First-principles data

formula & space group & theory & net magnetic moment μ [μ_B/atom] \\
\hline
Cs2Ag3I7 & Pm & r2SCAN+rVV10 & 0.00 \\